{"compound": "SnNiF8", "space_group": "C2/m", "method": "r2SCAN+rVV10", "magnetization M [Bohr magnetons per atom]": 0.00}
{"compound": "In3Pt2", "space_group": "P-3m1", "method": "r2SCAN+rVV10", "magnetization M [Bohr magnetons per atom]": 0.00}
{"compound": "NiSbAs", "space_group": "P2_13", "method": "r2SCAN meta-GGA", "magnetization M [Bohr magnetons per atom]": 0.00}
{"compound": "Ti5Si2Te2", "space_group": "Cmce", "method": "r2SCAN meta-GGA", "magnetization M [Bohr magnetons per atom]": 0.00}
{"compound": "Mg11Cd6InSe6S12", "space_group": "P1", "method": "r2SCAN meta-GGA", "magnetization M [Bohr magnetons per atom]": 0.00}
{"compound": "Be2B2O5", "space_group": "Fdd2", "method": "r2SCAN meta-GGA", "magnetization M [Bohr magnetons per atom]": 0.00}
{"compound": "MgVO2", "space_group": "P4/m", "method": "HSE06 hybrid DFT", "magnetization M [Bohr magnetons per atom]": 0.00}
{"compound": "In2VO8As", "space_group": "Amm2", "method": "r2SCAN meta-GGA", "magnetization M [Bohr magnetons per atom]": 0.00}
{"compound": "Cu2RaGeSe2S2", "space_group": "P3_121", "method": "r2SCAN meta-GGA", "magnetization M [Bohr magnetons per atom]": 0.00}
{"compound": "Al7BeAg8O16", "space_group": "R-3m", "method": "r2SCAN meta-GGA", "remark": "the magnetic order is undecided", "magnetization M [Bohr magnetons per atom]": 0.03}
{"compound": "ZnTe", "space_group": "P6_3mc", "method": "r2SCAN+rVV10", "magnetization M [Bohr magnetons per atom]": 0.00}
{"compound": "WCu3O6", "space_group": "Pa-3", "method": "HSE06 hybrid DFT", "magnetization M [Bohr magnetons per atom]": 0.00}
{"compound": "WLa2O6", "space_group": "I4_1/acd", "method": "HSE06 hybrid DFT", "magnetization M [Bohr magnetons per atom]": 0.00}
{"compound": "InZn2AsSe2", "space_group": "Pmn2_1", "method": "r2SCAN+rVV10", "magnetization M [Bohr magnetons per atom]": 0.00}
{"compound": "Nb6HgAl", "space_group": "P4/nmm", "method": "r2SCAN meta-GGA", "magnetization M [Bohr magnetons per atom]": 0.00}
{"compound": "AlNdSrGeO6", "space_group": "P2_1/m", "method": "r2SCAN meta-GGA", "remark": "4f moments left out", "magnetization M [Bohr magnetons per atom]": 0.00}